DFT results

CrReS6 in P4/m
functional: PBEsol
DOS near EF (about ±0.2 eV): 0.449 states/eV per atom

Se2Ta in P63/mmc
functional: LDA+SOC
DOS near EF (about ±0.2 eV): 0.771 states/eV per atom

Ta3NbIr4 in I4/mmm
functional: PBEsol
DOS near EF (about ±0.2 eV): 0.747 states/eV per atom

B1 CZr
functional: PBE
DOS near EF (about ±0.2 eV): 0.154 states/eV per atom
Fermi velocity averaged over the Fermi surface: 5.625 10⁵ m/s